Relaxed structures from a DFT study of Si on C's site at the Si core of the basal 30° Shockley partial in SiC (P63mc)

They can include metastable forms and reference structures, such as a clean host or a free molecule. Learned potentials proposed many of the starting structures, and made any amorphous part.

The defect in the dipole's cell (C447Si449), relaxed in r2SCAN:
896
Lattice="19.1785 -20.1684 -0.681 18.2296 20.1684 0.7312 0 0 12.3107" pbc="T T T"
C 20.697 -0.312 0.016
Si 11.868 0.265 0.048
Si 17.142 0.312 0.035
Si 20.811 -2.201 0.137
C 15.392 -0.329 0.09
Si 27.355 0.677 0.112
C 17.276 -17.954 0.188
Si 20.839 -17.332 0.191
C 20.89 -15.441 0.246
C 20.893 -5.355 0.243
Si 19.102 -4.728 0.231
C 19.046 -2.834 0.161
C 24.417 -2.808 0.192
Si 15.489 -2.217 0.196
Si 26.195 -2.144 0.196
C 15.557 -15.427 0.284
Si 19.117 -14.806 0.257
C 19.143 -12.911 0.289
C 24.502 -12.93 0.312
Si 15.588 -12.28 0.325
Si 20.927 -12.289 0.289
C 15.594 -10.397 0.325
C 20.932 -10.398 0.301
Si 17.371 -9.768 0.302
Si 22.714 -9.766 0.322
C 17.362 -7.876 0.285
C 22.704 -7.865 0.316
Si 15.583 -7.257 0.299
Si 20.917 -7.245 0.283
C 15.561 -5.372 0.273
Si 13.781 -4.753 0.313
Si 24.463 -4.704 0.28
C 13.74 -2.86 0.278
Si 10.249 -2.317 0.338
C 13.809 -12.891 0.366
C 10.258 -10.382 0.431
C 26.287 -10.411 0.382
Si 12.037 -9.766 0.378
Si 28.07 -9.779 0.448
C 12.033 -7.886 0.358
Si 10.252 -7.281 0.419
Si 26.279 -7.23 0.393
C 10.249 -5.41 0.423
C 26.267 -5.326 0.364
C 28.064 -7.869 0.472
Si 8.478 -4.782 0.497
C 8.486 -2.905 0.536
C 31.682 -5.372 0.59
Si 29.905 -4.742 0.553
C 29.949 -2.863 0.611
Si 4.999 -2.221 0.649
Si 8.667 0.248 0.591
C 3.221 -2.844 0.663
Si 31.749 -2.193 0.684
C 5.076 -0.327 0.747
Si 3.329 0.313 0.774
Si 35.43 0.323 0.833
C 31.921 -0.292 0.86
C 3.428 2.203 0.87
Si 7.052 2.786 0.936
Si 30.217 0.432 1.036
C 8.848 2.114 0.989
Si 33.747 2.851 0.96
C 7.091 4.683 0.994
Si 5.305 5.336 0.962
Si 7.112 7.855 1.038
C 30.222 2.312 1.054
Si 10.699 5.293 1.121
Si 32.024 5.39 1.072
C 10.691 7.207 1.122
Si 28.482 3.007 1.177
C 28.494 4.856 1.18
C 26.708 7.311 1.239
Si 12.473 7.848 1.205
Si 28.489 7.915 1.178
C 12.466 9.747 1.214
Si 24.926 10.404 1.231
C 24.928 12.285 1.225
Si 12.477 12.907 1.243
C 24.988 2.261 1.335
C 12.498 4.682 1.259
C 23.177 4.76 1.331
Si 16.077 5.349 1.33
Si 21.4 5.376 1.349
Si 26.708 5.438 1.252
C 16.053 7.244 1.284
C 21.382 7.268 1.313
Si 17.828 7.876 1.306
Si 23.151 7.904 1.29
C 17.819 9.765 1.293
C 23.148 9.782 1.27
Si 14.251 10.383 1.26
Si 19.597 10.4 1.294
C 14.257 12.282 1.279
C 19.604 12.293 1.3
Si 17.828 12.915 1.307
Si 23.158 12.911 1.271
C 17.853 14.805 1.336
C 23.174 14.793 1.301
Si 16.081 15.438 1.333
Si 21.41 15.432 1.335
C 14.34 2.189 1.425
C 19.703 2.217 1.435
Si 12.524 2.785 1.355
Si 17.916 2.837 1.432
Si 23.214 2.871 1.385
C 17.865 4.726 1.362
C 16.133 17.334 1.393
Si 17.924 17.965 1.412
Si 19.8 0.321 1.542
Si 25.019 0.351 1.478
C 18.009 19.86 1.491
C 18.053 -0.321 1.579
C 23.301 -0.3 1.553
Si 14.45 0.299 1.603
C 19.936 -17.958 1.716
Si 18.174 -17.325 1.735
C 16.39 -2.845 1.735
C 21.718 -2.826 1.7
Si 18.146 -2.209 1.689
Si 23.486 -2.185 1.696
C 12.662 -0.351 1.696
C 18.22 -15.436 1.79
Si 16.452 -14.798 1.822
Si 21.795 -14.815 1.794
C 21.82 -12.917 1.826
Si 18.255 -12.286 1.833
Si 23.607 -12.297 1.848
C 18.261 -10.398 1.839
Si 20.039 -9.767 1.837
C 14.695 -7.875 1.848
C 20.03 -7.871 1.824
Si 18.247 -7.25 1.817
C 18.223 -5.363 1.782
C 23.574 -5.34 1.821
Si 16.44 -4.737 1.794
Si 21.775 -4.72 1.777
C 27.198 -2.719 1.813
Si 12.827 -2.232 1.809
C 16.474 -12.906 1.854
Si 12.928 -12.263 1.917
C 12.929 -10.387 1.908
C 23.609 -10.401 1.867
Si 14.704 -9.764 1.867
Si 25.392 -9.768 1.913
C 25.383 -7.859 1.92
Si 12.913 -7.261 1.884
Si 23.594 -7.235 1.86
C 12.893 -5.375 1.868
Si 11.113 -4.755 1.945
Si 27.186 -4.662 1.898
Si 9.364 -9.768 1.978
C 9.362 -7.893 1.964
Si 7.589 -7.273 2.024
Si 28.961 -7.24 2.031
C 7.597 -5.398 2.046
C 28.967 -5.339 2.049
C 11.066 -2.829 1.952
Si 5.838 -4.748 2.105
Si 7.665 -2.258 2.117
Si 29.047 -2.152 2.124
Si 32.583 -4.727 2.153
C 5.876 -2.855 2.162
C 32.635 -2.829 2.219
Si 2.35 -2.208 2.213
C 7.828 -0.367 2.195
Si 34.436 -2.2 2.261
C 2.425 -0.313 2.29
Si 0.674 0.32 2.312
Si 6.028 0.287 2.276
C 34.545 -0.304 2.369
Si 32.794 0.333 2.41
Si 27.601 0.57 2.408
C 6.127 2.174 2.443
Si 4.347 2.819 2.427
C 29.25 -0.271 2.485
C 32.857 2.229 2.499
C 4.396 4.712 2.485
Si 9.781 2.725 2.619
Si 31.112 2.901 2.585
C 9.792 4.643 2.624
C 31.137 4.781 2.626
Si 8.002 5.306 2.557
C 8.008 7.217 2.582
C 27.617 2.392 2.739
Si 29.377 5.439 2.708
C 29.38 7.313 2.712
Si 9.793 7.844 2.651
C 9.787 9.748 2.677
Si 11.57 10.385 2.743
Si 25.845 2.93 2.845
C 25.825 4.802 2.809
Si 13.396 5.327 2.8
C 13.376 7.228 2.76
C 24.042 7.289 2.826
Si 15.155 7.863 2.811
Si 20.493 7.886 2.85
Si 25.817 7.912 2.784
C 15.145 9.756 2.806
C 20.486 9.772 2.832
C 25.815 9.784 2.763
Si 16.926 10.393 2.829
Si 22.262 10.406 2.813
C 11.569 12.292 2.767
C 16.933 12.29 2.841
C 22.267 12.293 2.813
Si 15.154 12.912 2.827
Si 20.495 12.916 2.839
C 11.607 2.135 2.897
C 22.349 2.232 2.944
C 15.191 4.713 2.87
C 20.525 4.738 2.9
Si 18.744 5.362 2.894
Si 24.051 5.404 2.853
C 18.721 7.256 2.852
C 15.18 14.805 2.857
C 20.517 14.802 2.869
Si 18.75 15.436 2.885
C 18.797 17.33 2.941
C 26.025 -0.249 3.021
C 17.036 2.206 2.98
Si 15.239 2.824 2.953
Si 20.572 2.85 2.961
C 15.401 -0.333 3.135
C 20.682 -0.312 3.105
Si 17.146 0.311 3.093
Si 22.423 0.336 3.066
C 19.043 -2.834 3.243
Si 20.806 -2.2 3.219
C 17.281 -17.952 3.265
Si 20.842 -17.332 3.267
C 20.892 -15.441 3.323
Si 19.119 -14.806 3.333
C 15.562 -5.372 3.348
C 20.891 -5.355 3.323
Si 19.101 -4.728 3.31
C 13.741 -2.865 3.334
C 24.439 -2.791 3.265
Si 15.489 -2.221 3.261
Si 26.226 -2.12 3.284
Si 11.791 0.255 3.297
C 15.562 -15.424 3.362
C 13.813 -12.887 3.446
C 19.144 -12.911 3.366
C 24.5 -12.927 3.389
Si 15.591 -12.278 3.401
Si 20.927 -12.289 3.367
C 15.595 -10.395 3.4
C 20.932 -10.398 3.379
Si 17.371 -9.767 3.379
Si 22.713 -9.766 3.4
C 12.033 -7.885 3.435
C 17.362 -7.875 3.361
C 22.703 -7.866 3.394
Si 15.583 -7.257 3.377
Si 20.916 -7.245 3.362
C 26.278 -5.304 3.431
Si 13.782 -4.755 3.386
Si 24.473 -4.693 3.355
C 10.257 -10.381 3.51
C 26.287 -10.411 3.46
Si 12.037 -9.766 3.453
Si 28.069 -9.777 3.526
Si 10.252 -7.282 3.488
Si 26.282 -7.218 3.465
C 10.247 -5.412 3.493
C 28.063 -7.867 3.55
Si 8.476 -4.788 3.585
Si 29.891 -4.703 3.615
C 8.474 -2.915 3.646
Si 10.228 -2.315 3.599
C 31.67 -5.354 3.667
C 3.222 -2.844 3.734
C 29.932 -2.802 3.675
Si 5.001 -2.221 3.718
Si 31.748 -2.186 3.762
C 5.086 -0.327 3.79
Si 3.334 0.312 3.831
Si 8.594 0.262 3.841
C 31.863 -0.288 3.924
Si 35.442 0.324 3.912
C 3.432 2.202 3.945
Si 30.1 0.365 4.011
Si 7.037 2.801 4.021
Si 33.753 2.856 4.037
Si 5.301 5.341 4.04
C 8.813 2.138 4.085
C 30.212 2.258 4.114
C 7.083 4.693 4.073
Si 7.112 7.855 4.116
C 10.218 -0.506 4.161
Si 10.701 5.293 4.196
Si 32.03 5.396 4.152
C 10.692 7.207 4.198
Si 28.48 2.945 4.252
C 12.504 4.686 4.33
C 28.491 4.818 4.258
Si 26.714 5.424 4.329
C 26.711 7.303 4.316
Si 12.474 7.848 4.282
Si 28.489 7.917 4.258
C 12.466 9.748 4.291
C 23.149 9.78 4.347
Si 14.249 10.387 4.337
Si 24.926 10.405 4.309
C 24.929 12.286 4.302
Si 12.471 12.918 4.32
Si 23.159 12.911 4.347
C 24.993 2.264 4.407
Si 12.537 2.795 4.427
C 17.863 4.725 4.441
C 23.181 4.757 4.408
Si 16.076 5.347 4.408
Si 21.403 5.375 4.426
C 16.052 7.244 4.362
C 21.384 7.267 4.391
Si 17.828 7.876 4.384
Si 23.153 7.9 4.367
C 17.818 9.765 4.371
Si 19.597 10.4 4.372
C 14.253 12.288 4.356
C 19.604 12.293 4.378
Si 17.828 12.914 4.385
C 17.854 14.804 4.414
C 23.174 14.794 4.374
Si 16.083 15.437 4.411
Si 21.411 15.432 4.411
Si 25.097 0.369 4.523
C 14.357 2.191 4.497
C 19.7 2.216 4.516
Si 17.913 2.836 4.511
Si 23.22 2.869 4.459
C 16.138 17.332 4.47
Si 17.927 17.964 4.49
C 23.35 -0.289 4.602
Si 19.788 0.321 4.625
C 18.017 19.86 4.572
C 18.034 -0.319 4.662
Si 14.535 0.298 4.665
C 19.942 -17.959 4.793
Si 18.179 -17.325 4.811
C 16.379 -2.841 4.814
C 21.728 -2.821 4.774
Si 18.138 -2.208 4.768
Si 23.499 -2.175 4.767
C 12.846 -0.366 4.753
C 18.224 -15.435 4.868
Si 16.456 -14.796 4.899
Si 21.792 -14.811 4.873
C 16.476 -12.904 4.931
C 21.818 -12.914 4.904
Si 18.256 -12.285 4.911
Si 23.607 -12.296 4.927
C 18.261 -10.398 4.917
C 23.609 -10.4 4.945
Si 14.709 -9.769 4.945
Si 20.039 -9.767 4.915
C 14.706 -7.887 4.925
C 20.028 -7.871 4.902
Si 18.245 -7.25 4.895
Si 23.595 -7.234 4.935
C 12.927 -5.415 4.946
C 18.219 -5.362 4.86
C 23.578 -5.338 4.893
Si 16.434 -4.735 4.873
Si 21.78 -4.717 4.853
C 27.194 -2.733 4.894
Si 12.872 -2.259 4.883
Si 12.928 -12.26 4.993
C 12.929 -10.385 4.985
Si 25.393 -9.765 4.988
C 9.364 -7.885 5.043
C 25.385 -7.853 4.993
Si 12.93 -7.281 4.962
Si 11.153 -4.835 5.019
Si 27.185 -4.662 4.977
C 11.166 -3.006 5.021
Si 9.365 -9.764 5.057
Si 7.588 -7.274 5.103
Si 28.963 -7.233 5.104
C 7.59 -5.402 5.126
C 28.97 -5.328 5.118
Si 5.828 -4.754 5.184
Si 32.584 -4.726 5.227
C 5.844 -2.868 5.242
Si 7.602 -2.25 5.199
Si 29.022 -2.145 5.204
C 32.641 -2.83 5.289
Si 2.358 -2.208 5.29
Si 34.439 -2.201 5.333
C 7.616 -0.357 5.295
C 2.447 -0.313 5.367
C 34.541 -0.304 5.43
Si 0.688 0.319 5.388
Si 5.931 0.303 5.367
C 29.156 -0.255 5.497
Si 32.789 0.336 5.455
C 6.103 2.188 5.523
Si 4.336 2.831 5.507
C 32.86 2.229 5.567
Si 31.11 2.881 5.637
C 4.39 4.719 5.563
Si 8.004 5.306 5.634
Si 9.8 2.738 5.687
C 9.798 4.65 5.701
C 31.137 4.768 5.692
C 8.009 7.217 5.66
Si 9.794 7.843 5.728
C 27.593 2.378 5.796
Si 29.378 5.433 5.774
C 13.375 7.226 5.838
C 29.382 7.308 5.785
C 9.788 9.747 5.753
C 25.816 9.784 5.84
Si 11.569 10.387 5.82
C 11.568 12.295 5.844
C 10.244 -0.515 5.9
Si 25.838 2.931 5.915
C 25.823 4.802 5.888
Si 13.393 5.324 5.881
Si 24.052 5.403 5.931
C 18.722 7.255 5.93
C 24.043 7.288 5.904
Si 15.154 7.863 5.888
Si 20.494 7.886 5.927
Si 25.819 7.909 5.86
C 15.144 9.756 5.883
C 20.487 9.772 5.909
Si 16.926 10.393 5.906
Si 22.263 10.405 5.89
C 16.932 12.29 5.918
C 22.269 12.294 5.89
Si 15.153 12.913 5.905
Si 20.496 12.916 5.917
C 15.18 14.805 5.933
C 20.519 14.803 5.946
C 11.638 2.154 5.957
C 22.358 2.231 6.019
Si 15.234 2.823 6.034
Si 20.576 2.848 6.038
C 15.189 4.712 5.95
C 20.528 4.737 5.977
Si 18.746 5.361 5.971
Si 18.752 15.436 5.962
C 18.802 17.331 6.018
C 25.944 -0.287 6.062
Si 22.452 0.335 6.127
C 17.033 2.207 6.062
C 15.391 -0.329 6.246
C 20.701 -0.311 6.174
Si 11.868 0.265 6.204
Si 17.14 0.312 6.192
Si 27.587 0.556 6.153
C 17.282 -17.952 6.339
Si 20.84 -17.331 6.347
C 19.047 -2.833 6.317
C 24.428 -2.803 6.343
Si 20.812 -2.199 6.293
C 15.562 -15.423 6.436
C 20.891 -15.441 6.402
Si 19.118 -14.806 6.413
C 19.143 -12.911 6.445
Si 20.927 -12.289 6.445
C 17.362 -7.875 6.44
Si 20.917 -7.245 6.438
C 15.561 -5.372 6.429
C 20.893 -5.354 6.398
Si 19.102 -4.728 6.386
Si 24.469 -4.7 6.432
C 13.74 -2.86 6.433
Si 15.488 -2.217 6.351
Si 26.206 -2.141 6.353
C 13.813 -12.884 6.518
C 24.502 -12.93 6.467
Si 15.591 -12.277 6.479
C 15.595 -10.395 6.481
C 20.932 -10.398 6.457
C 26.287 -10.412 6.535
Si 12.037 -9.766 6.533
Si 17.371 -9.767 6.457
Si 22.713 -9.765 6.476
C 12.033 -7.886 6.513
C 22.703 -7.865 6.47
Si 15.582 -7.256 6.455
Si 26.282 -7.22 6.541
C 26.277 -5.307 6.507
Si 13.781 -4.753 6.469
Si 10.249 -2.317 6.493
C 10.257 -10.383 6.586
Si 28.069 -9.778 6.6
C 28.063 -7.869 6.622
Si 10.252 -7.281 6.575
C 10.249 -5.41 6.578
C 31.674 -5.357 6.742
Si 8.478 -4.782 6.652
Si 29.894 -4.709 6.682
C 8.486 -2.905 6.691
C 29.943 -2.811 6.731
Si 8.667 0.248 6.747
C 3.221 -2.844 6.819
Si 4.999 -2.221 6.805
Si 31.759 -2.194 6.829
C 5.077 -0.327 6.903
Si 3.33 0.312 6.93
C 31.9 -0.295 6.968
Si 35.441 0.324 6.978
Si 30.162 0.35 7.004
C 3.429 2.202 7.026
C 8.848 2.114 7.144
Si 7.051 2.786 7.092
Si 33.755 2.857 7.106
C 7.091 4.682 7.149
Si 5.304 5.336 7.117
C 30.216 2.255 7.171
Si 32.03 5.399 7.218
Si 7.112 7.854 7.193
Si 28.488 2.974 7.31
C 28.496 4.832 7.328
Si 10.699 5.293 7.277
C 10.691 7.207 7.277
Si 28.489 7.913 7.333
C 12.498 4.682 7.414
Si 26.713 5.424 7.405
C 16.053 7.244 7.439
C 26.71 7.302 7.393
Si 12.473 7.849 7.359
Si 23.154 7.899 7.444
C 12.466 9.748 7.368
C 17.819 9.765 7.448
C 23.15 9.779 7.424
Si 14.249 10.386 7.415
Si 19.597 10.4 7.449
Si 24.926 10.403 7.386
C 14.254 12.287 7.434
C 24.928 12.284 7.38
Si 12.473 12.917 7.398
Si 23.158 12.911 7.426
C 25 2.25 7.487
Si 12.524 2.785 7.511
Si 23.224 2.865 7.538
C 17.865 4.726 7.517
C 23.184 4.754 7.486
Si 16.077 5.349 7.485
Si 21.405 5.373 7.504
C 21.385 7.266 7.468
Si 17.828 7.876 7.461
C 19.604 12.293 7.455
Si 17.828 12.914 7.462
C 17.854 14.804 7.491
C 23.174 14.793 7.456
Si 16.083 15.437 7.487
Si 21.41 15.432 7.491
C 16.137 17.333 7.546
Si 25.078 0.347 7.612
C 14.34 2.189 7.581
C 19.703 2.216 7.59
Si 17.916 2.838 7.587
Si 17.927 17.964 7.566
C 18.017 19.86 7.642
C 18.053 -0.321 7.734
C 23.341 -0.298 7.693
Si 19.799 0.321 7.696
Si 18.146 -2.209 7.844
Si 23.495 -2.184 7.847
Si 14.45 0.299 7.759
C 19.936 -17.958 7.872
Si 18.173 -17.326 7.89
C 18.22 -15.436 7.946
C 18.223 -5.363 7.937
Si 16.44 -4.737 7.95
Si 21.778 -4.72 7.931
C 16.39 -2.845 7.89
C 21.724 -2.824 7.853
C 12.661 -0.351 7.851
Si 16.452 -14.798 7.977
Si 21.795 -14.815 7.95
C 16.474 -12.906 8.009
C 21.82 -12.917 7.982
Si 18.255 -12.286 7.989
Si 23.607 -12.297 8.003
C 18.261 -10.398 7.994
C 23.608 -10.402 8.021
Si 14.704 -9.765 8.023
Si 20.04 -9.767 7.992
C 14.694 -7.875 8.003
C 20.03 -7.871 7.979
Si 12.913 -7.261 8.04
Si 18.247 -7.25 7.972
Si 23.595 -7.237 8.012
C 12.893 -5.375 8.024
C 23.576 -5.341 7.971
C 27.208 -2.73 7.968
Si 12.827 -2.232 7.965
Si 12.927 -12.265 8.07
C 12.929 -10.389 8.063
Si 9.364 -9.769 8.133
Si 25.392 -9.77 8.063
C 9.362 -7.894 8.119
C 25.383 -7.862 8.066
Si 11.113 -4.755 8.101
Si 27.189 -4.671 8.052
C 11.066 -2.83 8.107
Si 7.589 -7.273 8.179
Si 28.962 -7.244 8.176
C 7.597 -5.398 8.201
C 28.971 -5.346 8.183
Si 5.838 -4.748 8.261
Si 32.584 -4.73 8.304
C 5.876 -2.855 8.318
Si 7.665 -2.258 8.273
Si 29.064 -2.173 8.268
C 32.637 -2.83 8.368
Si 2.349 -2.208 8.368
Si 34.439 -2.201 8.41
C 7.828 -0.367 8.351
C 2.424 -0.313 8.446
Si 6.027 0.287 8.431
C 29.309 -0.3 8.508
C 34.553 -0.305 8.5
Si 0.673 0.32 8.467
Si 32.809 0.335 8.52
Si 27.651 0.538 8.52
C 6.127 2.174 8.599
C 32.862 2.231 8.637
Si 4.346 2.819 8.583
C 4.396 4.712 8.64
Si 31.119 2.912 8.693
Si 8.002 5.306 8.713
C 8.008 7.217 8.737
Si 9.781 2.725 8.775
C 9.792 4.643 8.78
C 31.141 4.787 8.756
Si 9.793 7.843 8.805
C 9.787 9.747 8.83
C 27.629 2.361 8.878
Si 29.376 5.43 8.856
C 13.376 7.228 8.914
C 29.379 7.306 8.864
Si 25.818 7.909 8.937
C 25.815 9.782 8.917
Si 11.57 10.384 8.897
C 11.57 12.29 8.921
Si 25.857 2.916 8.994
C 15.191 4.712 9.024
C 25.831 4.792 8.964
Si 13.396 5.327 8.955
Si 18.745 5.361 9.049
Si 24.056 5.399 9.008
C 18.721 7.255 9.007
C 24.044 7.285 8.982
Si 15.155 7.863 8.965
Si 20.493 7.886 9.004
C 15.145 9.755 8.96
C 20.486 9.772 8.986
Si 16.926 10.393 8.984
Si 22.262 10.405 8.967
C 16.933 12.29 8.996
C 22.267 12.293 8.967
Si 15.155 12.911 8.982
Si 20.495 12.916 8.994
C 15.181 14.805 9.011
C 20.517 14.802 9.024
Si 18.75 15.436 9.04
C 11.607 2.135 9.053
C 17.036 2.206 9.135
C 22.353 2.23 9.095
Si 15.238 2.823 9.108
Si 20.574 2.849 9.114
C 20.526 4.737 9.054
C 18.796 17.33 9.097
C 26.062 -0.259 9.17
Si 17.146 0.311 9.248
Si 22.434 0.334 9.206
C 15.401 -0.333 9.29
C 20.689 -0.312 9.251
C 17.276 -17.954 9.419
Si 20.84 -17.332 9.423
C 19.045 -2.834 9.397
C 24.439 -2.797 9.416
Si 15.489 -2.221 9.416
Si 20.809 -2.2 9.371
Si 26.228 -2.141 9.435
C 15.558 -15.427 9.515
C 20.891 -15.442 9.479
Si 19.117 -14.807 9.49
C 19.143 -12.912 9.522
C 24.5 -12.927 9.544
Si 20.927 -12.29 9.522
C 20.932 -10.399 9.534
Si 17.371 -9.768 9.534
C 17.362 -7.876 9.516
C 22.704 -7.867 9.548
Si 15.583 -7.257 9.532
Si 20.917 -7.245 9.517
C 15.562 -5.373 9.503
C 20.893 -5.355 9.477
Si 13.782 -4.755 9.541
Si 19.102 -4.728 9.465
Si 24.472 -4.701 9.507
C 13.741 -2.865 9.49
Si 11.791 0.255 9.452
C 13.811 -12.89 9.598
Si 15.589 -12.28 9.556
C 15.594 -10.397 9.555
C 26.287 -10.411 9.613
Si 12.037 -9.767 9.609
Si 22.714 -9.767 9.554
C 12.033 -7.887 9.59
Si 10.252 -7.282 9.643
Si 26.279 -7.234 9.612
C 10.247 -5.412 9.649
C 26.271 -5.333 9.572
C 10.257 -10.381 9.664
Si 28.07 -9.78 9.679
C 28.065 -7.87 9.701
Si 8.476 -4.788 9.741
Si 29.902 -4.757 9.743
C 31.683 -5.374 9.82
C 8.474 -2.915 9.802
C 29.951 -2.883 9.785
Si 10.228 -2.315 9.754
C 3.221 -2.844 9.89
Si 5 -2.221 9.874
Si 31.749 -2.196 9.91
C 5.085 -0.326 9.946
Si 30.241 0.449 9.936
C 31.931 -0.295 10.041
Si 3.332 0.312 9.987
Si 8.594 0.262 9.996
Si 35.432 0.323 10.064
C 3.43 2.202 10.101
C 8.813 2.138 10.241
C 30.243 2.314 10.225
Si 7.037 2.801 10.177
Si 33.747 2.852 10.188
C 7.083 4.693 10.229
Si 5.301 5.341 10.196
C 10.218 -0.506 10.316
Si 32.026 5.391 10.3
Si 7.111 7.854 10.271
Si 28.48 2.933 10.399
C 28.49 4.812 10.409
Si 10.701 5.293 10.351
C 10.691 7.207 10.353
Si 12.474 7.847 10.437
Si 28.488 7.916 10.411
C 12.466 9.747 10.446
C 12.504 4.686 10.485
Si 26.713 5.425 10.482
C 16.052 7.243 10.517
C 21.383 7.268 10.545
C 26.711 7.304 10.47
Si 17.828 7.875 10.539
Si 23.152 7.903 10.52
C 17.818 9.765 10.525
C 23.149 9.781 10.5
Si 14.252 10.383 10.493
Si 19.597 10.4 10.526
Si 24.926 10.405 10.463
C 14.258 12.281 10.511
C 19.604 12.293 10.533
C 24.929 12.286 10.457
Si 12.478 12.905 10.476
Si 17.828 12.915 10.54
Si 23.158 12.911 10.501
C 23.174 14.794 10.529
C 24.995 2.268 10.561
Si 12.537 2.795 10.582
Si 23.219 2.869 10.611
C 17.864 4.725 10.595
C 23.179 4.758 10.562
Si 16.076 5.347 10.563
Si 21.402 5.376 10.58
C 17.853 14.805 10.569
Si 16.082 15.437 10.566
Si 21.41 15.432 10.566
C 16.134 17.334 10.626
Si 17.925 17.964 10.646
C 23.34 -0.292 10.742
Si 25.085 0.369 10.666
C 14.357 2.191 10.653
C 19.701 2.216 10.669
Si 17.914 2.835 10.665
C 18.01 19.86 10.726
C 18.036 -0.32 10.814
Si 14.535 0.298 10.821
Si 19.791 0.32 10.774
C 19.938 -17.959 10.949
C 21.726 -2.823 10.928
Si 18.139 -2.208 10.922
Si 23.497 -2.179 10.919
C 12.846 -0.366 10.908
Si 18.173 -17.327 10.968
C 18.219 -15.437 11.024
Si 21.792 -14.811 11.028
Si 18.246 -7.251 11.05
C 18.22 -5.363 11.015
C 23.578 -5.342 11.048
Si 16.435 -4.735 11.028
Si 21.78 -4.719 11.008
C 16.38 -2.841 10.968
C 27.135 -2.824 11.044
Si 12.872 -2.259 11.038
Si 16.451 -14.8 11.055
C 16.473 -12.906 11.087
C 21.818 -12.915 11.06
Si 12.927 -12.264 11.148
Si 18.254 -12.287 11.066
Si 23.606 -12.297 11.082
C 12.93 -10.388 11.141
C 18.26 -10.399 11.072
C 23.609 -10.401 11.1
Si 14.709 -9.771 11.1
Si 20.039 -9.767 11.07
Si 25.392 -9.769 11.144
C 14.706 -7.888 11.081
C 20.029 -7.872 11.057
C 25.385 -7.859 11.149
Si 12.93 -7.281 11.118
Si 23.596 -7.237 11.09
C 12.927 -5.415 11.101
Si 27.15 -4.718 11.129
Si 9.365 -9.764 11.211
C 9.364 -7.885 11.198
Si 11.153 -4.835 11.175
C 11.167 -3.006 11.177
Si 7.588 -7.274 11.258
Si 28.963 -7.244 11.26
C 7.589 -5.402 11.282
C 28.969 -5.34 11.272
Si 5.828 -4.754 11.339
Si 28.989 -2.434 11.316
Si 32.581 -4.731 11.384
C 5.844 -2.869 11.397
C 32.632 -2.827 11.448
Si 7.602 -2.25 11.354
Si 2.356 -2.208 11.446
Si 34.433 -2.199 11.491
C 7.616 -0.357 11.451
C 2.442 -0.313 11.522
Si 0.68 0.318 11.545
Si 5.93 0.303 11.522
Si 29.074 -0.282 11.585
C 34.535 -0.304 11.59
Si 32.782 0.336 11.623
C 6.103 2.188 11.679
C 32.855 2.227 11.725
Si 4.336 2.831 11.663
C 4.39 4.719 11.718
Si 9.8 2.738 11.842
Si 31.11 2.885 11.792
C 31.134 4.771 11.847
Si 8.004 5.307 11.79
C 8.008 7.217 11.816
C 9.798 4.65 11.856
Si 29.375 5.434 11.926
C 29.38 7.309 11.938
Si 9.794 7.842 11.884
C 9.787 9.746 11.909
C 27.564 2.454 11.976
C 25.806 4.832 12.044
Si 13.394 5.323 12.036
C 13.375 7.225 11.994
Si 15.155 7.862 12.044
Si 25.816 7.912 12.014
C 15.145 9.753 12.038
C 25.816 9.786 11.995
Si 11.57 10.382 11.975
Si 22.262 10.406 12.045
C 11.57 12.288 12
C 22.268 12.295 12.045
C 10.244 -0.515 12.055
C 11.638 2.154 12.112
Si 25.811 2.975 12.072
C 15.19 4.712 12.105
C 20.527 4.737 12.131
Si 18.745 5.361 12.126
Si 24.039 5.418 12.086
C 18.721 7.256 12.085
C 24.036 7.298 12.059
Si 20.493 7.887 12.082
C 20.486 9.773 12.064
Si 16.926 10.392 12.062
C 16.933 12.29 12.074
Si 15.154 12.911 12.06
Si 20.496 12.917 12.072
C 15.179 14.805 12.089
C 20.518 14.804 12.101
Si 18.751 15.437 12.118
C 25.827 -0.293 12.242
C 17.034 2.207 12.217
C 22.356 2.231 12.173
Si 15.235 2.822 12.189
Si 20.575 2.848 12.192
C 18.8 17.332 12.174
Si 22.444 0.334 12.279
